Calculated properties

Task: estimate the the study of doping limits (r2SCAN, against HSE06's band edges) result for Ga2 O5 Zn2 (Cmcm, No. 63).
Answer: Fermi-level limit for hole doping, measured upward from the top of the valence band 1.83 eV and n-type Fermi-level pinning position below the conduction band edge -0.18 eV

Task: estimate the the study of doping limits (r2SCAN, against HSE06's band edges) result for Zn3BeO4 (Pmn21).
Answer: Fermi-level limit for hole doping, measured upward from the top of the valence band 0.28 eV and n-type Fermi-level pinning position below the conduction band edge -0.89 eV

Q: What does the study of doping limits (r2SCAN, against HSE06's band edges) give for Ga2 Hg1 Li1 Na1 S6 Zn1 (C2, No. 5)?
A: The Fermi-level limit for hole doping, measured upward from the top of the valence band is 1.42 eV, the n-type Fermi-level pinning position below the conduction band edge is 0.69 eV and the lower of the n-type and p-type doping limits is 0.69 eV.

Q: What does the study of doping limits (r2SCAN, against HSE06's band edges) give for Ba1 Bi2 O6 (P-31m, No. 162)?
A: The Fermi-level limit for hole doping, measured upward from the top of the valence band is 1.31 eV and the n-type Fermi-level pinning position below the conduction band edge is -1.14 eV.

Task: estimate the the study of doping limits (r2SCAN, against HSE06's band edges) result for Ba3 Cu2 In1 O5 Sc1 Te2 (C2/m, No. 12).
Answer: Fermi-level limit for hole doping, measured upward from the top of the valence band -0.82 eV and n-type Fermi-level pinning position below the conduction band edge 1.21 eV

Q: What does the study of doping limits (r2SCAN, against HSE06's band edges) give for bismutocolumbite (BiNbO4)?
A: The Fermi-level limit for hole doping, measured upward from the top of the valence band is 1.38 eV.

Q: What does the study of doping limits (r2SCAN, against HSE06's band edges) give for As1 O1 Y1 Zn1 (R-3m, No. 166)?
A: The Fermi-level limit for hole doping, measured upward from the top of the valence band is -0.96 eV.

Q: What does the study of doping limits (r2SCAN, against HSE06's band edges) give for ordered In0.5Al0.5N (Pna21, No. 33)?
A: The Fermi-level limit for hole doping, measured upward from the top of the valence band is 0.28 eV and the n-type Fermi-level pinning position below the conduction band edge is -1.33 eV.

Task: estimate the the study of doping limits (r2SCAN+rVV10, against HSE06's band edges) result for Ga3 S1 Te2 (Cmcm, No. 63).
Answer: Fermi-level limit for hole doping, measured upward from the top of the valence band -0.67 eV and n-type Fermi-level pinning position below the conduction band edge -0.21 eV

Q: What does the study of doping limits (r2SCAN, against HSE06's band edges) give for ordered Mg0.25Zn0.75O (Pmn21, No. 31)?
A: The Fermi-level limit for hole doping, measured upward from the top of the valence band is 0.21 eV and the n-type Fermi-level pinning position below the conduction band edge is -1.44 eV.

Task: estimate the the study of doping limits (r2SCAN, against HSE06's band edges) result for CsGaSe2-mC64.
Answer: Fermi-level limit for hole doping, measured upward from the top of the valence band -0.13 eV and n-type Fermi-level pinning position below the conduction band edge 0.04 eV

Task: estimate the the study of doping limits (r2SCAN+rVV10, against HSE06's band edges) result for NaBeP (P63/mmc).
Answer: Fermi-level limit for hole doping, measured upward from the top of the valence band -0.31 eV and n-type Fermi-level pinning position below the conduction band edge -0.52 eV

Task: estimate the the study of doping limits (r2SCAN, against HSE06's band edges) result for NaInS2 (R-3m).
Answer: Fermi-level limit for hole doping, measured upward from the top of the valence band 0.56 eV, n-type Fermi-level pinning position below the conduction band edge 0.18 eV and max(n-type doping limit below CBM, p-type doping limit above VBM) 0.56 eV

Task: estimate the the study of doping limits (r2SCAN+rVV10, against HSE06's band edges) result for Cd1 N4 Sn2 Zn1 (Pc, No. 7).
Answer: Fermi-level limit for hole doping, measured upward from the top of the valence band 1.42 eV and n-type Fermi-level pinning position below the conduction band edge -1.59 eV

Q: What does the study of doping limits (r2SCAN, against HSE06's band edges) give for Al1 C12 P1 Si10 (P3, No. 143)?
A: The Fermi-level limit for hole doping, measured upward from the top of the valence band is 1.22 eV, the n-type Fermi-level pinning position below the conduction band edge is 0.89 eV and the lower of the n-type and p-type doping limits is 0.89 eV.

Q: What does the study of doping limits (r2SCAN+rVV10, against HSE06's band edges) give for Ba2 Cd1 Te4 Zn1 (I-42m, No. 121)?
A: The Fermi-level limit for hole doping, measured upward from the top of the valence band is -0.27 eV and the n-type Fermi-level pinning position below the conduction band edge is 0.57 eV.

Task: estimate the the study of doping limits (r2SCAN+rVV10, against HSE06's band edges) result for ordered MgSe0.2S0.8 (R-3m, No. 166).
Answer: Fermi-level limit for hole doping, measured upward from the top of the valence band -0.34 eV and n-type Fermi-level pinning position below the conduction band edge 0.66 eV

Q: What does the study of doping limits (r2SCAN, against HSE06's band edges) give for Ag1 Al2 Li1 O8 Zn4 (P21, No. 4)?
A: The Fermi-level limit for hole doping, measured upward from the top of the valence band is 1.04 eV, the n-type Fermi-level pinning position below the conduction band edge is 1.02 eV and the lower of the n-type and p-type doping limits is 1.02 eV.

Q: What does the study of doping limits (r2SCAN, against HSE06's band edges) give for layered perovskite Sr2TiO4?
A: The Fermi-level limit for hole doping, measured upward from the top of the valence band is 0.93 eV and the n-type Fermi-level pinning position below the conduction band edge is -1.49 eV.

Q: What does the study of doping limits (r2SCAN, against HSE06's band edges) give for Ga1 Mg6 Na1 S8 (Fm-3m, No. 225)?
A: The Fermi-level limit for hole doping, measured upward from the top of the valence band is 1.06 eV, the n-type Fermi-level pinning position below the conduction band edge is 0.78 eV and the lower of the n-type and p-type doping limits is 0.78 eV.

Task: estimate the the study of doping limits (r2SCAN+rVV10, against HSE06's band edges) result for rock-salt MgSe.
Answer: Fermi-level limit for hole doping, measured upward from the top of the valence band -0.15 eV, n-type Fermi-level pinning position below the conduction band edge -0.31 eV and max(n-type doping limit below CBM, p-type doping limit above VBM) -0.15 eV

Task: estimate the the study of doping limits (r2SCAN, against HSE06's band edges) result for Nd1 O1 P1 Zn1 (P4/nmm, No. 129).
Answer: Fermi-level limit for hole doping, measured upward from the top of the valence band 0.03 eV and n-type Fermi-level pinning position below the conduction band edge 0.34 eV

Q: What does the study of doping limits (r2SCAN+rVV10, against HSE06's band edges) give for Cu6 S9 Si1 Sn2 (C2, No. 5)?
A: The Fermi-level limit for hole doping, measured upward from the top of the valence band is -0.28 eV.

Task: estimate the the study of doping limits (r2SCAN+rVV10, against HSE06's band edges) result for Si5C5H2 (P3m1).
Answer: Fermi-level limit for hole doping, measured upward from the top of the valence band -0.07 eV

Q: What does the study of doping limits (r2SCAN, against HSE06's band edges) give for Rb3Er2SbS6 (C2/m)?
A: The Fermi-level limit for hole doping, measured upward from the top of the valence band is 0.37 eV and the n-type Fermi-level pinning position below the conduction band edge is 1.94 eV.

Task: estimate the the study of doping limits (r2SCAN+rVV10, against HSE06's band edges) result for MgHg3Te4 (I-42m).
Answer: Fermi-level limit for hole doping, measured upward from the top of the valence band -0.03 eV and n-type Fermi-level pinning position below the conduction band edge -0.20 eV

Q: What does the study of doping limits (r2SCAN+rVV10, against HSE06's band edges) give for Hg1 In2 S1 Se3 (R-3m, No. 166)?
A: The Fermi-level limit for hole doping, measured upward from the top of the valence band is 0.82 eV and the n-type Fermi-level pinning position below the conduction band edge is -0.99 eV.

Task: estimate the the study of doping limits (r2SCAN, against HSE06's band edges) result for Cu3 Ho2 O6 Sc1 (P63/mcm, No. 193).
Answer: Fermi-level limit for hole doping, measured upward from the top of the valence band -0.19 eV and n-type Fermi-level pinning position below the conduction band edge 2.04 eV

Q: What does the study of doping limits (r2SCAN, against HSE06's band edges) give for In2Ge2O7 (Fd-3m)?
A: The Fermi-level limit for hole doping, measured upward from the top of the valence band is 1.53 eV and the n-type Fermi-level pinning position below the conduction band edge is -0.90 eV.

Task: estimate the the study of doping limits (r2SCAN, against HSE06's band edges) result for Cs1 O2 Y1 (P63/mmc, No. 194).
Answer: Fermi-level limit for hole doping, measured upward from the top of the valence band 0.51 eV and n-type Fermi-level pinning position below the conduction band edge 0.98 eV

Q: What does the study of doping limits (r2SCAN, against HSE06's band edges) give for RuGa2 (Fddd)?
A: The Fermi-level limit for hole doping, measured upward from the top of the valence band is -1.07 eV and the n-type Fermi-level pinning position below the conduction band edge is 0.13 eV.

Q: What does the study of doping limits (r2SCAN, against HSE06's band edges) give for Al1 Rb1 Te2 (I4/mcm, No. 140)?
A: The Fermi-level limit for hole doping, measured upward from the top of the valence band is -0.32 eV, the n-type Fermi-level pinning position below the conduction band edge is 0.78 eV and the max(n-type doping limit below CBM, p-type doping limit above VBM) is 0.78 eV.